Computed values

r²SCAN+rVV10 gives a neutral Cd-site vacancy in CuCd₂GaSe₂S₂ [Cm, No. 8] a change in total cell magnetization due to one vacancy of 0.00 μ_B. r2SCAN meta-GGA predicts that SrGeSe₂ (110) [Pmc2₁, No. 26] has an ionisation energy of 4.25 eV. r2SCAN meta-GGA predicts that the scandium gallium oxide ScGaO₃ [C2/m, No. 12] has a bulk modulus B of 160 GPa. r²SCAN+rVV10 gives PbLaCuS3 [Pnma] a crystal density of 6.37 g/cm³, an energy relative to competing phases of 12 meV atom⁻¹ and a cohesive energy (E_coh) of 4.81 eV/atom. Experiment gives PbLaCuS3 (orthorhombic) a density of 6.341 g/cm³ (single crystal, calculated from X-ray cell). a search for surface states (r²SCAN+rVV10) gives the bismuth indium telluride BiInTe [Pnma, No. 62] a calculated energy depth to which empty surface states extend into the bandgap of 0.00 eV, a calculated in-gap extent of occupied surface states above the bulk VBM of 0.00 eV and a calculated part of the energy gap Eg taken up by surface states of 0.00 eV. r2SCAN meta-GGA gives the (103) surface of reidite (ZrSiO4) [I41/a] a surface energy γ of 1.43 J/m^2. r2SCAN meta-GGA predicts that ordered Zr₀.₇₅Ti₀.₂₅As [P3m1, No. 156] has a bulk modulus B of 126 GPa. r²SCAN+rVV10 gives ordered In₀.₂₅Ga₀.₇₅As [P4̄3m, No. 215] a volume of 23.9 A^3/atom. HSE06 hybrid DFT predicts that LiScSeS [P3m1] has a calculated direct band gap of 3.32 eV and a calculated band-gap energy (incl. SOC) of 2.50 eV. the study of a defect (r²SCAN+rVV10, against HSE06's band edges) predicts that Co at an interstitial site in ordered CuInTe₁.₅S₀.₅ [C2, No. 5] has a ΔEf of the defect at midgap under optimal growth conditions for its formation of 1.58 eV and an interstitial formation energy at mid-gap (elemental reference) of 1.58 eV. r2SCAN meta-GGA gives the (111̄) facet of magnesium vanadium oxide Mg₂V₂O₇ [C2/c, No. 15] a surface energy γ of 0.75 J/m^2. r2SCAN meta-GGA predicts that the (101̄0) facet of calcium lead copper sulfide Ca₇PbCu₁₆S₁₆ [P3̄m1, No. 164] has a surface energy γ of 0.73 J/m^2.